Simulation summary

## a regular O atom near the interface of amorphous HfO2 on amorphous InGaZn4O7, 3.7 Å into the amorphous HfO2 from interface 1, total charge +1, reaction: O-H → H on another O, sought towards the channel's middle
DFT (r2SCAN) results
remark: one path at one site in one model; not checked against measurements
barrier for the forward reaction: 0.66 eV
back-reaction barrier, E_b,rev: 0.22 eV
total-energy change from initial to final state: 0.44 eV

## surface reaction NH2* + O* → NH* + OH* on the Al-terminated Al3Ta(110) surface
harmonic transition-state theory on r²SCAN+rVV10//rev-vdW-DF2 results
remark: the same calculation in rev-vdW-DF2 missed its lab check on barriers
log10 of the forward rate coefficient in s⁻¹ per surface site at 200 °C, for unit coverages of the reactants: 1.1
log10 of the forward rate coefficient in s⁻¹ per surface site at 300 °C, for unit coverages of the reactants: 3.2
log10 of the forward rate coefficient in s⁻¹ per surface site at 400 °C, for unit coverages of the reactants: 4.6
log10 k_b (s⁻¹ per site, unit coverages) at 300 °C: 6.4